{"formula": "trigonal ordered In0.5Al0.5P0.5Sb0.5(11-20) slab", "sg": "P3m1", "case": "8.5 Å thick", "xc": "PBEsol", "surface energy σ [J/m²]": 0.43}
{"formula": "monoclinic Ni2Fe2Co2Pd", "sg": "Pm", "xc": "PBEsol", "magnetic moment per atom [μB/atom]": 1.45}
{"formula": "triclinic Ga6AlAs4Sb3", "sg": "P1", "case": "As_Sb^{0} defect (site 3 of 3), pure-element reservoirs, 28-atom supercell", "xc": "r²SCAN+rVV10", "defect formation enthalpy ΔH_f [eV]": -0.45}
{"formula": "monoclinic ordered Cs0.5Na0.5Mg0.75Cd0.25Sb", "sg": "Cm", "xc": "SevenNet-0 (machine-learned potential)", "volume per atom [A^3/atom]": 34.3}